Calculated properties

Compound, Space group, Case, Functional, Remark, Result
a-Ga-Zn-O (cation ratio Ga:Zn = 1:2), -, "Zn atom (bonded to 4 O and 1 H; to 4 O without the defect; 1.73 Å from the defect) at interstitial H (charge -1; as H on metal; nearest metals Zn at 1.6 Å, Zn at 1.7 Å, Zn at 2.0 Å, Zn at 2.7 Å and Zn at 3.4 Å)", LAK on r²SCAN geometries, such values missed their lab check; a learned potential made the glass; usually not the lowest form at this charge, ⁶⁷Zn C_Q -10.3 MHz
a-Ga-Zn-O (cation ratio Ga:Zn = 1:5), -, "O atom (neighbours Zn at 1.98 Å (which has 4 O), Zn at 1.98 Å (4 O), Zn at 2.00 Å (4 O), Zn at 2.04 Å (4 O); 2.73 Å from the defect) at an O vacancy holding one H (charge +1; as H on metal; the missing O was bonded to 5 Zn; nearest metals Zn at 1.9 Å, Zn at 2.3 Å, Zn at 2.3 Å, Zn at 2.4 Å and Zn at 2.7 Å)", LAK ΔSCF on r²SCAN geometries, "not checked against measurements; a learned potential made the glass; without the cell's charged background, about 0.2 eV higher per unit of positive charge", O 1s core-level binding energy shift relative to the O average in the defect-free film 0.23 eV
SiO2 on (001) silicon (model 3), -, "Si dangling bond (backed by three Si, a centre of the Pb family) near the interface, 0.9 Å into the Si from interface 1, total charge 0, reaction: Si-H + HF → Si-F + H2", r2SCAN, one path at one site in one model; the products have a lower arrangement; only H's modes are counted; not checked against measurements, "ZPE correction to the forward barrier (H) -0.128 eV; ZPE correction to E_a,fwd with D in place of H -0.091 eV; zero-point shift of the backward barrier, protium -0.016 eV; ZPE(transition state) − ZPE(final state) for deuterium -0.011 eV; zero-point vibrational energy (ZPVE) correction to the energy of reaction, with H -0.113 eV; ZPE correction to the reaction energy (D) -0.080 eV"
one helium atom introduced into the amorphous W2N structure, -, "in one cell, at the most stable site, with nearby atoms N 2.20, W 2.22, N 2.23, N 2.24, W 2.40, N 2.46, N 2.50, W 2.77 Å away, without zero-point energy", r2SCAN, not checked against measurements; a learned potential made the glass, "solution energy at the most stable site per atom, relative to He gas 1.18 eV"
single W adatom on Ru(0001) with 0.25 ML Au substituted into the top layer, -, -, transition-state theory on RPBE with r²SCAN+rVV10's prefactor, "not checked against measurements; the added element's arrangement is assumed; the prefactor is assumed, and may be tenfold off", "site-exchange rate per path with a top-layer atom, 25 °C 2.8e-20 s⁻¹; site-exchange rate per path with a top-layer atom, 100 °C 7.3e-14 s⁻¹; site-exchange rate per path with a top-layer atom, 250 °C 1.5e-06 s⁻¹; site-exchange rate per path with a top-layer atom, 400 °C 0.017 s⁻¹"
alpha-alumina, "R-3c, No. 167", "C(O)-C(Al), most stable configuration of each charge state", HSE06, the supercell may bias an open shell's anisotropy; not checked against measurements, "hydrostatic strain-induced shift in formation energy for charge state q = 0 at ΔV/V = -1.5% 70 meV; hydrostatic strain-induced shift in formation energy for charge state q = 0 at ΔV/V = +1.5% -78 meV; formation energy at -2% (001) biaxial strain relative to the unstrained crystal, q = 0 -156 meV; formation energy at +2% (001) biaxial strain relative to the unstrained crystal, q = 0 84 meV; formation energy at -1% strain under [100] uniaxial stress relative to the unstrained crystal, charge state 0, energetically most favourable orientation -44 meV; formation energy at +1% strain under [100] uniaxial stress relative to the unstrained crystal, charge state 0, energetically most favourable orientation -6 meV"
wurtzite ZnO with 25% Cd on the cation sublattice, -, "(0001) film under +1% biaxial strain, one quasirandom Zn36Cd12O48 supercell, lowest of the unconstrained polarization-reversal paths found, 48 f.u. reversed", HSE06 on r²SCAN+rVV10 geometries, not checked against measurements, "transition-state energy for polarization switching, relative to the initial polar state 47.3 meV per formula unit"
"bixbyite-phase In2O3(111) after hydroxylation, with 3.4 OH/nm² in bridging positions", -, "N atom (in C4H13N2Si; bonded to 2 C and Si) of the adsorbed product of the step O-H* + SiH(NMe2)3 → O-SiH(NMe2)2* + HNMe2, coverage = 0.56/nm2", HSE06 ΔSCF on r²SCAN+rVV10 geometries, "its lab check passed, but had no case like this; the product may have lower forms", "N 1s binding energy (referenced to the vacuum level of the adsorbate-free surface, calibrated to one measured line) 403.23 eV"
a-In-Ga-O (cation ratio In:Ga = 1:2), -, "O atom (bonded to 3 In and 1 Ga; 3.75 Å from the defect) at an O vacancy (charge +2; the missing O was bonded to 2 In and 1 Ga; nearest metals Ga at 2.0 Å, In at 2.1 Å, In at 2.5 Å, In at 3.0 Å and In at 3.2 Å)", LAK on r²SCAN geometries, "such values missed their lab check; a learned potential made the glass; the sign means little, as η is near 1", ¹⁷O quadrupole coupling C_Q (eQV_zz/h) 4.92 MHz
cubic Au (gold), "Fm-3m, No. 225", "freestanding 0.71-nm-thick (111)-oriented thin film, 3-atomic-layer slab, ordered H adsorption on the top side at a coverage of 6.8 × 10¹⁴ atoms/cm²", r2SCAN, the adsorbed layer is unstable against desorbing as molecules, Fermi-level DOS normalized per conductor atom 0.316 states/(eV atom)
"thermal ALD of Ir on Ir(111) from Ir(hfac)(CO)2, then (CH3)3CNH2", -, "doses: 10 Pa for 2 s then 100 Pa for 10 s, with 5 s purges, hfac: hexafluoroacetylacetonate", a mean-field microkinetic model on RPBE//rev-vdW-DF2 (worse than guessing on published processes), "this model missed its lab check; the model has no sink for the precursor's carbon, so any that stays limits growth; no growth of Ir, with solid C favoured; that may be false, as this functional puts deposition too far uphill", net areal density of Ir atoms added per cycle at 200 °C 0.00 atoms/nm²; net areal density of Ir atoms added per cycle at 300 °C 0.00 atoms/nm²; net areal density of Ir atoms added per cycle at 400 °C 0.00 atoms/nm²
"isolated Ti atom on suspended defect-free single-layer 2H-WSe2, strained 4% biaxially in tension", -, -, rev-vdW-DF2 on r²SCAN+rVV10 geometries, "the same calculation in r2SCAN+rVV10 missed its lab check; at its deepest site the atom has taken the place of one W, which it pushed off", "binding energy at the most stable site, relative to the free atom (positive = bound) 4.09 eV"
"hydroxylated wurtzite ZnO(0001), with 5.6 bridging OH per nm²", -, "C atom (in C8H21N2Sn; bonded to 3 C and Sn) of the adsorbed product of the step O-H* + Sn(tBu)(NMe2)3 → O-Sn(tBu)(NMe2)2* + HNMe2, coverage 0.92 per nm²", r²SCAN on r²SCAN+rVV10 geometries, the slab has an unscreened polarization field; the product may have lower forms, "ground-state q_Bader(C) -0.25 e; final-state Bader charge of C, including the core-hole charge -1.11 e; Bader electrons gained by the adsorbate upon core-hole creation (overestimates the charge transfer) 0.24"
ZnTe, F-43m, Pt on Zn's site, HSE06, -, highest stable defect charge state 1 e; lowest thermodynamically stable charge state -2 e
Rh_4 cluster on the clean m-ZrO2(-111) surface, -, before reaction with the surface, HSE06+D3(BJ)//r²SCAN+rVV10, the same calculation in r2SCAN+rVV10 missed its lab check, relative energy of the upright or heaped isomer with respect to the flat-lying isomer -0.65 eV
TiO2 in the rutile structure with Mg on 1 of the Ti sites and 1 O site left vacant in 8 formula units, -, "most energetically favorable configuration examined, (101) film epitaxially constrained to the RuO2 lattice, symmetry P1, ideal rutile parent-cell axes", r²SCAN+rVV10, not checked against measurements; for one orientation of the dopants; the film keeps a shear from its dopants' order, unit-cell edge length a 4.611 Å; b-axis lattice constant 4.466 Å; c 2.997 Å
bare Ti(0001), -, "ordered monolayer of the amine C18H39N (R-NH2 → RNH2*, R = octadecyl), 3.85 molecules per nm², 2 per cell", rev-vdW-DF2, "this kind of calculation missed its lab check; r2SCAN+rVV10's magnetism here may be an artefact; such changes were mostly too negative; without spin, though the layer may be magnetic", WF shift vs. uncoated substrate -2.42 eV
Cl substituting for Mo at the coincidence interface of tetragonal MoSi2(110) with N-terminated WC-type TaN(0001), -, "one solute atom per 0.71 nm², matched at 4:9 surface cells, rotated by 0.1°, TaN strained by 2.8% and 2.5%", PBEsol, "the same calculation in r2SCAN missed its lab check; an idealized interface, with no sites tried inside the TaN; may depend strongly on the coverage; the fracture surfaces are metastable", "change in Griffith work of interfacial separation per solute atom (Rice-Wang, negative if embrittling), solute on the MoSi2 fracture surface -4.50 eV"
gaseous TaO(OH)(OtBu)2, -, name: bis(tert-butoxo)(hydroxo)oxotantalum, ωB97M-V//ωB97X-D3(BJ), the ion is at best metastable, C 2p weight in the excess-electron MO of the fragmented anion 70 %; H 1s weight in the excess-electron MO of the fragmented anion 26 %; RMS radius of the excess-electron orbital in the fragmented anion 1.6 Å
ZrSiO4, I41/amd, "interstitial H, net spin 1 μB at charge 0 and 0 μB at charge -1, in a metastable form at charge 0", HSE06, one charge is never the lowest (negative U), (0/-) acceptor level above the valence band 3.35 eV; (0/-) acceptor level below the conduction band 3.11 eV
β-Si3N4(0001) with NH2 and NH coverages of 6.0 and 6.0 nm⁻², -, "band of the symmetric N-H stretch of NH2 bonded to Hf (3 modes per cell) at the reacting site before the step N-H* + N-Hf(NH2)3* → (N)2Hf(NH2)2* + NH3 (earlier: HfCl4 binds at N-H and loses Cl as HCl, then NH3 replaces the grafted group's Cl with NH2, releasing HCl (three times)), in-plane cell area of 1.5 nm²", PBEsol, such values missed their lab check in r2SCAN+rVV10, intensity-weighted ⟨ν̃_harm⟩ 3397 1/cm
gaseous SiMe2(OtBu), -, name: (tert-butoxo)dimethylsilicon, G0W0@ωB97X-D3(BJ)//ωB97X-D3(BJ), not checked against measurements, "binding energy of occupied level 1 counted down from the HOMO, degenerate levels counted once 7.4 eV; binding energy of occupied level 2 counted down from the HOMO, degenerate levels counted once 10.0 eV; binding energy of occupied level 3 counted down from the HOMO, degenerate levels counted once 10.2 eV; binding energy of occupied level 4 counted down from the HOMO, degenerate levels counted once 10.8 eV; binding energy of occupied level 5 counted down from the HOMO, degenerate levels counted once 11.1 eV; binding energy of occupied level 6 counted down from the HOMO, degenerate levels counted once 11.4 eV"
ZnSe (zinc selenide), -, "Pb(Zn) center, most stable configuration of each charge state", DD-r²SCAN, not checked against measurements, isotropic elastic dipole in charge state +1 with the Fermi level at the VBM (positive for lattice expansion) 10.2 eV
tetragonal MoSi2 (molybdenum disilicide), "I4/mmm, No. 139", "freestanding 1.19-nm-thick (101)-oriented thin film, 12 atomic planes, both sides ending in Si 0.99 Å above the adjacent Mo plane as cut, ordered F overlayer adsorbed on the upper side at 7.4 atoms nm⁻², current in the [010] direction at 300 K", PBEsol on rescaled r²SCAN geometries, not checked against measurements, ballistic conductance per width G/W at -0.2 eV relative to the Fermi level 5.95 G₀/nm; ballistic conductance per width G/W at -0.1 eV relative to the Fermi level 5.53 G₀/nm; ballistic conductance per width G/W at +0.1 eV relative to the Fermi level 3.86 G₀/nm; ballistic conductance per width G/W at +0.2 eV relative to the Fermi level 3.21 G₀/nm
gaseous As(CF3)2, -, name: bis(trifluoromethyl)arsenic, G0W0@ωB97X-D3(BJ)//ωB97X-D3(BJ), not checked against measurements, "binding energy of occupied level 7 counted down from the HOMO, degenerate levels counted once 16.3 eV; binding energy of occupied level 8 counted down from the HOMO, degenerate levels counted once 17.2 eV; binding energy of occupied level 9 counted down from the HOMO, degenerate levels counted once 17.2 eV; binding energy of occupied level 10 counted down from the HOMO, degenerate levels counted once 17.7 eV; binding energy of occupied level 11 counted down from the HOMO, degenerate levels counted once 19.7 eV; binding energy of occupied level 12 counted down from the HOMO, degenerate levels counted once 20.5 eV"
amorphous oxide with a metal composition of In:Ga:Zn = 2:1:2, -, "In atom (bonded to 5 O; 3.74 Å from the defect) at interstitial H (charge -1; as H on metal; nearest metals Zn at 1.6 Å, In at 1.9 Å, Ga at 3.4 Å, Zn at 3.5 Å and Zn at 3.5 Å)", r2SCAN, "such values missed their lab check, which had only other elements; a learned potential made the glass; usually not the lowest form at this charge", C_Q(¹¹⁵In) 121 MHz; asymmetry parameter of the nuclear quadrupole interaction 0.80
GaN (space group P6_3mc) doped with 6.1×10²⁰ cm⁻³ of Zr replacing 1.39% of the Ga atoms, -, "neutral dopants arranged periodically, fixed undoped r2SCAN cell, without spin-orbit interaction", TASK on r²SCAN geometries, the same calculation in HSE06 missed its lab check, calculated change in the gap between the host-like VBM and CBM on doping 0.032 eV
breaking of the silicon–silicon bond in SiF3-SiH3 (a molecular model of silicon) by the F⁻ anion with the NH4⁺ cation in water, -, "extra explicit H2O: 3, etchant: 1 mol/L, preassociated, mechanism: associative", ωB97M-V/SMD//B3LYP-D4, this method missed its lab check; the change with temperature is unreliable, Gibbs free energy of activation ΔG‡ at 80 °C for the greatest climb from the reactants or any previously reached minimum 83.5 kJ mol⁻¹; decadic logarithm of the Eyring–Polanyi rate per bond in s⁻¹ at 80 °C with the pre-formed etchant complex at 1 mol dm⁻³ 0.5
amorphous GeO2, -, "one He atom, at one cell's bottleneck, in a ring of 7 Ge and 7 O atoms, centred 2.27 Å from the nearest atom of the undisturbed glass, closest contact He to O 2.55 Å", r²SCAN+rVV10, a learned potential made the glass, site-to-site jump distance across the barrier 5.6 Å; maximum net displacement of a glass atom in the jump over the barrier 0.0 Å; E_TS − E(shallower site) for that single hop at coarser settings 0.15 eV; single-hop migration barrier from the deeper site (coarser settings) 0.15 eV
"hydroxylated α-cristobalite SiO2(101) (single silanols, 4.9 OH/nm²)", -, "band of the bend of CH bonded to two C and O (2 modes per cell) at the reacting site after the step O-HfCl3* + iPrOH → O-HfCl2(OiPr)* + HCl (earlier: HfCl4 binds at O-H and loses Cl as HCl), in-plane cell area of 1.6 nm²", r²SCAN+rVV10, such values missed their lab check in r2SCAN+rVV10; the product may have lower forms, intensity-weighted ⟨ν̃_harm⟩ 1354 1/cm; harmonic wavenumber after deuteration (H → D) 1050 1/cm
AlHI2 on the (101) face of Al/Cu-terminated θ-CuAl2, -, -, rev-vdW-DF2, this method missed its lab check on binding energies, "adsorption Gibbs free energy ΔG_ads(T, p) at T = 200 °C and p = 10 Pa, harmonic approximation -0.46 eV; adsorption Gibbs free energy ΔG_ads(T, p) at T = 300 °C and p = 10 Pa, harmonic approximation -0.20 eV; adsorption Gibbs free energy ΔG_ads(T, p) at T = 400 °C and p = 10 Pa, harmonic approximation 0.06 eV"
GaAlAs2 (space group P-4m2) in which Te replaces 3.12% of the As atoms (6.8×10²⁰ cm⁻³), -, "atomically ordered alloy, neutral dopants on a regular lattice, r2SCAN cell of the dopant-free crystal", r2SCAN, not checked against measurements, (E_F − E_CBM)_SOC − (E_F − E_CBM)_noSOC for the rigid-band pristine host with the same number of electrons -0.001 eV